DFT results

According to r2SCAN, Pb substituting for Ti in Ti2SeS in Imm2 (1 in 16) (remark: doubtful: it includes the strain energy of another functional's geometry) has a ΔE_sub of 4.92 eV.